Computed values

- N2H4 on Cp-precovered Mo(110) (2.3 Cp/nm²), supercell area of 1.75 nm²: RPBE//rev-vdW-DF2 (remark: the same calculation in rev-vdW-DF2 missed its lab check on clean surfaces; the clean surface's cell may differ in width) adsorption energy difference from the bare surface (positive if weaker) 0.75 eV